Crystal, Space group, System, Functional, Remark, Result
pyrochlore In2Ge2O7, -, +1.2% uniaxial strain along [111], MACE-MPA-0 (machine-learned potential), -, total energy per atom referenced to zero strain 0.789 meV per atom; uniaxial stress (tension positive) 1.855 GPa
ScGe2SbSe5, P3m1, -, DFT (LDA), doubtful, effective mass of electrons 0.55 m_e
Li2ScAlO4, P-3m1, -, DFT-r2SCAN, -, mean atomic volume 11.1 A^3/atom
HfSi, Cmmm, on the lattice of TiSi, DFT-PBE, -, density of states within about 0.2 eV of the Fermi energy 0.317 states/eV per atom; average electron speed at the Fermi level 6.992 10⁵ m/s